| formula | symmetry | system | theory | remark | result |
|---|---|---|---|---|---|
| W | Pm-3n | H migration by the interstitial mechanism, no tunneling, under 1 bar of H2, as if the solution stayed dilute and no compound formed | RPBE + harmonic transition-state theory on rescaled r²SCAN geometries and vibrations | the same calculation in r2SCAN missed its lab check on activation energies | log10 of the permeability in atoms/(m s) (100 °C) 5.8; log10 of the permeability in atoms/(m s) (400 °C) 11.7; log10 of the permeability in atoms/(m s) (800 °C) 14.5 |
| rhodium (Rh) | No. 225 | Ar_i diffusion, argon pressure of 1 bar, dilute limit assumed, ignoring compound formation | PBEsol + harmonic transition-state theory on rescaled r²SCAN geometries and vibrations | not checked against measurements; the small cell strains the interstitial, raising its energy; the small cell strains the saddle, raising its energy | log10 of the permeability in atoms/(m s) (100 °C) -163.2; log10 of the permeability in atoms/(m s) (400 °C) -83.6; log10 of the permeability in atoms/(m s) (800 °C) -46.7 |
| trinickel aluminide (Ni3Al) | No. 221 | O_i diffusion, exposed to O2 at 1 bar, extrapolated from infinite dilution, ignoring compound formation | r²SCAN+rVV10 + harmonic transition-state theory on rescaled r²SCAN geometries and vibrations | not checked against measurements; run without spin, though r2SCAN would give the crystal moments | log10 of the permeability in atoms/(m s) (800 °C) 15.8 |
| hafnium (Hf) | No. 194 | N_i diffusion, highest-D direction, near-isotropic, exposed to N2 at 1 bar, Henrian behavior and no compound precipitation assumed | r²SCAN + harmonic transition-state theory | this method missed its lab check on diffusivities; beyond the dilute limit, so only a formal value | log10 of the permeability in atoms/(m s) (100 °C) 38.6; log10 of the permeability in atoms/(m s) (400 °C) 29.5; log10 of the permeability in atoms/(m s) (800 °C) 25.4 |
| titanium nitride (TiN) | No. 225 | Cl_i diffusion, at rest Cl takes a site of N and pushes that atom out, under 1 bar of Cl2, as if the solution stayed dilute and no compound formed | RPBE + harmonic transition-state theory on rescaled r²SCAN geometries and vibrations | not checked against measurements; the small cell strains the interstitial, raising its energy; the small cell strains the saddle, raising its energy | log10 of the permeability in atoms/(m s) (100 °C) -128.8; log10 of the permeability in atoms/(m s) (400 °C) -63.6; log10 of the permeability in atoms/(m s) (800 °C) -33.4 |
| nickel (Ni) | No. 225 | H_i diffusion, FM, no tunneling correction, at 1 bar H2, dilute limit, compound formation neglected | RPBE + harmonic transition-state theory | this method missed its lab check on activation energies | log10 of the permeability in atoms/(m s) (100 °C) 10.6; log10 of the permeability in atoms/(m s) (400 °C) 14.6; log10 of the permeability in atoms/(m s) (800 °C) 16.4 |
| palladium (Pd) | No. 225 | O_i diffusion, exposed to O2 at 1 bar, extrapolated from infinite dilution, ignoring compound formation | r²SCAN + harmonic transition-state theory | this method missed its lab check on diffusivities; run without spin, though r2SCAN would give the crystal moments | log10 of the permeability in atoms/(m s) (100 °C) 0.1; log10 of the permeability in atoms/(m s) (400 °C) 8.1; log10 of the permeability in atoms/(m s) (800 °C) 11.9 |
| Al3Sc | Pm-3m | B migration by the interstitial mechanism, under 1 bar each of B2H6 and H2, as if the solution stayed dilute and no compound formed | r²SCAN+rVV10 + harmonic transition-state theory on rescaled r²SCAN geometries and vibrations | not checked against measurements | log10 of the permeability in atoms/(m s) (100 °C) -14.3; log10 of the permeability in atoms/(m s) (400 °C) 4.5 |
| copper dialuminide (CuAl2) | No. 140 | I_i diffusion, via kick-out of Al by I, along the fastest direction [001], p(HI) = p(H2) = 1 bar, assuming a dilute solution and no compound formation | RPBE + harmonic transition-state theory on rescaled r²SCAN geometries and vibrations | not checked against measurements; the small cell strains the interstitial, raising its energy; the small cell strains the saddle, raising its energy; the whole cell distorts at a saddle, so it may depend much on the cell's size; one saddle of the network is mostly a move of host atoms, with an assumed prefactor | log10 of the permeability in atoms/(m s) (100 °C) -46.7; log10 of the permeability in atoms/(m s) (400 °C) -18.2; log10 of the permeability in atoms/(m s) (800 °C) -4.9 |
| TaN | P-62m | O migration by the interstitial mechanism, on the way O takes a site of N and pushes that atom out, in the fastest direction, along [001], under 1 bar of O2, as if the solution stayed dilute and no compound formed | r²SCAN + harmonic transition-state theory | not checked against measurements; a lower path may have been missed; beyond the dilute limit, so only a formal value | log10 of the permeability in atoms/(m s) (100 °C) -17.6; log10 of the permeability in atoms/(m s) (400 °C) -1.6; log10 of the permeability in atoms/(m s) (800 °C) 5.9 |
| niobium carbide (NbC) | No. 225 | H_i diffusion, without tunneling correction, p(H2) = 1 bar, dilute limit assumed, compound formation ignored | PBEsol + harmonic transition-state theory on rescaled r²SCAN geometries and vibrations | not checked against measurements; the defect's cell may have distorted, which slightly raises its energy; the barrier differs much at the rougher settings that chose the path | log10 of the permeability in atoms/(m s) (100 °C) -10.6; log10 of the permeability in atoms/(m s) (400 °C) 2.8; log10 of the permeability in atoms/(m s) (800 °C) 9.2 |
| purple plague (AuAl2) | No. 225 | N_i diffusion, P_NH3 = P_H2 = 1 bar, hypothetical dilute solution with compound formation suppressed | r²SCAN + harmonic transition-state theory | not checked against measurements | log10 of the permeability in atoms/(m s) (100 °C) -8.7; log10 of the permeability in atoms/(m s) (400 °C) 5.9; log10 of the permeability in atoms/(m s) (800 °C) 12.9 |
| zirconium (Zr) | No. 194 | N_i diffusion, approximately isotropic, value for the fastest direction, NH3 and H2 at 1 bar each, hypothetical dilute solid solution with no compound phases | PBEsol + harmonic transition-state theory on rescaled r²SCAN geometries and vibrations | the same calculation in r2SCAN missed its lab check on diffusivities; beyond the dilute limit, so only a formal value | log10 of the permeability in atoms/(m s) (100 °C) 33.1; log10 of the permeability in atoms/(m s) (400 °C) 29.0; log10 of the permeability in atoms/(m s) (800 °C) 27.4 |
| trimolybdenum silicide (Mo3Si) | No. 223 | H_i diffusion, without tunneling correction, p(H2) = 1 bar, dilute limit assumed, compound formation ignored | RPBE + harmonic transition-state theory on rescaled r²SCAN geometries and vibrations | not checked against measurements | log10 of the permeability in atoms/(m s) (100 °C) -0.6; log10 of the permeability in atoms/(m s) (400 °C) 8.1; log10 of the permeability in atoms/(m s) (800 °C) 12.2 |
| CoSi | P213 | O migration by the interstitial mechanism, under 1 bar of O2, as if the solution stayed dilute and no compound formed | r²SCAN+rVV10 + harmonic transition-state theory on rescaled r²SCAN geometries and vibrations | not checked against measurements | log10 of the permeability in atoms/(m s) (100 °C) -13.0; log10 of the permeability in atoms/(m s) (400 °C) 0.6; log10 of the permeability in atoms/(m s) (800 °C) 7.0 |
| IrAl | Pm-3m | Cl migration by the interstitial mechanism, under 1 bar each of HCl and H2, as if the solution stayed dilute and no compound formed | r²SCAN + harmonic transition-state theory | not checked against measurements; the real crystal is probably full of vacancies, unlike this ideal one; the small cell strains the interstitial, raising its energy; the small cell strains the saddle, raising its energy | log10 of the permeability in atoms/(m s) (100 °C) -119.9; log10 of the permeability in atoms/(m s) (400 °C) -58.8; log10 of the permeability in atoms/(m s) (800 °C) -30.4 |
| iridium (Ir) | No. 225 | O_i diffusion, P_H2O = P_H2 = 1 bar, hypothetical dilute solution with compound formation suppressed | r²SCAN+rVV10 + harmonic transition-state theory on rescaled r²SCAN geometries and vibrations | the same calculation in r2SCAN missed its lab check on diffusivities | log10 of the permeability in atoms/(m s) (100 °C) -74.8; log10 of the permeability in atoms/(m s) (400 °C) -32.3; log10 of the permeability in atoms/(m s) (800 °C) -12.5 |
| iron (Fe) | No. 229 | N_i diffusion, FM, p(NH3) = p(H2) = 1 bar, dilute limit assumed, compound formation neglected | RPBE + harmonic transition-state theory | this method missed its lab check on diffusivities | log10 of the permeability in atoms/(m s) (100 °C) 2.1; log10 of the permeability in atoms/(m s) (400 °C) 11.8 |
| OsAl | No. 221 | F_i diffusion, P_HF = P_H2 = 1 bar, hypothetical dilute solution with compound formation suppressed | r²SCAN + harmonic transition-state theory | not checked against measurements | log10 of the permeability in atoms/(m s) (100 °C) -41.0; log10 of the permeability in atoms/(m s) (400 °C) -14.7; log10 of the permeability in atoms/(m s) (800 °C) -2.5 |
| molybdenum (Mo) | No. 229 | P_i diffusion, exposed to P2 at 1 bar, extrapolated from infinite dilution, ignoring compound formation | r²SCAN+rVV10 + harmonic transition-state theory on rescaled r²SCAN geometries and vibrations | not checked against measurements; the barrier differs much at the rougher settings that chose the path | log10 of the permeability in atoms/(m s) (100 °C) -26.7; log10 of the permeability in atoms/(m s) (400 °C) -7.3; log10 of the permeability in atoms/(m s) (800 °C) 1.8 |
| tantalum carbide (TaC) | No. 225 | N_i diffusion, P_NH3 = P_H2 = 1 bar, hypothetical dilute solution with compound formation suppressed | r²SCAN + harmonic transition-state theory | not checked against measurements | log10 of the permeability in atoms/(m s) (100 °C) -52.6; log10 of the permeability in atoms/(m s) (400 °C) -18.6; log10 of the permeability in atoms/(m s) (800 °C) -2.6 |
| Ni2Al3 | No. 164 | O_i diffusion, fastest direction, in the (001) plane, at 1 bar O2, assuming a dilute solution and no compound formation | r²SCAN+rVV10 + harmonic transition-state theory on rescaled r²SCAN geometries and vibrations | not checked against measurements; a lower path may have been missed; reaching this path from the most stable site may cost more; beyond the dilute limit, so only a formal value | log10 of the permeability in atoms/(m s) (100 °C) 41.2; log10 of the permeability in atoms/(m s) (400 °C) 30.5; log10 of the permeability in atoms/(m s) (800 °C) 25.7 |
| titanium aluminide (TiAl) | No. 123 | H_i diffusion, tunneling neglected, fastest direction, which lies in the (001) plane, at 1 bar H2, assuming a dilute solution and no compound formation | r²SCAN + harmonic transition-state theory | not checked against measurements; run without spin, though r2SCAN would give the crystal moments | log10 of the permeability in atoms/(m s) (400 °C) 15.7; log10 of the permeability in atoms/(m s) (800 °C) 17.0 |
| ruthenium aluminide (RuAl) | No. 221 | H_i diffusion, without tunneling correction, p(H2) = 1 bar, dilute limit assumed, compound formation ignored | r²SCAN+rVV10 + harmonic transition-state theory on rescaled r²SCAN geometries and vibrations | not checked against measurements | log10 of the permeability in atoms/(m s) (100 °C) 12.4; log10 of the permeability in atoms/(m s) (400 °C) 15.5; log10 of the permeability in atoms/(m s) (800 °C) 16.9 |